DFT results

P21/c-phase HfO2 doped with molybdenum (6.25% of cation sites), charge-balanced by cation vacancies (3.12% of cation sites) (stress-free, one quasi-random Hf29Mo2O64 cell) was studied in r²SCAN (remark: not checked against measurements), where its energy referenced to the polar Pca21 structure equals -62.6 meV per formula unit.